Computed values

WSi2 (I4/mmm, tetragonal), O atoms dispersed at random in the lattice interstices, 3.2 defects per 100 lattice sites / PBEsol / typical dNN(O–O): 4.53 Å / typical separation of O from its nearest W neighbour: 2.05 Å / typical separation of O from its nearest Si neighbour: 1.79 Å / typical dNN(W–W): 3.18 Å / typical separation of W from its nearest Si neighbour: 2.55 Å / typical dNN(Si–Si): 2.58 Å
TiN (Fm-3m, cubic), O randomly substituted for N, defect-to-lattice-site ratio 5.8:100, corresponding to 12% of the nitrogen positions / PBEsol / typical dNN(O–O): 2.94 Å / typical separation of O from its nearest N neighbour: 2.95 Å / typical separation of O from its nearest Ti neighbour: 2.12 Å / typical dNN(N–N): 2.96 Å / typical separation of N from its nearest Ti neighbour: 2.05 Å / typical dNN(Ti–Ti): 2.90 Å
amorphous solid Cu80O20, generated by melt quenching / PBEsol (remark: a learned potential made the glass) / typical distance from O to the nearest atom of the same element: 2.91 Å / typical separation between each O atom and its closest Cu atom: 1.86 Å / typical distance from Cu to the nearest atom of the same element: 2.41 Å
TiAl (P4/mmm), randomly placed interstitial O atoms, 2.9 per 100 lattice sites / PBEsol / typical dNN(O–O): 4.78 Å / typical separation of O from its nearest Al neighbour: 1.84 Å / typical separation of O from its nearest Ti neighbour: 2.05 Å / typical dNN(Al–Al): 2.78 Å / typical separation of Al from its nearest Ti neighbour: 2.81 Å / typical dNN(Ti–Ti): 2.78 Å